1. BiSbSe₂Te in R3m, 2D sheet, layer count 2: TPSS electron affinity χ 4.74 eV
2. BiSbSTe2 in R3m, sheet, 1 layer: HSE06 hybrid DFT (remark: doubtful: the step to a band edge, which was taken from another method's bands, may not hold here) calculated minimum vertical band gap 1.756 eV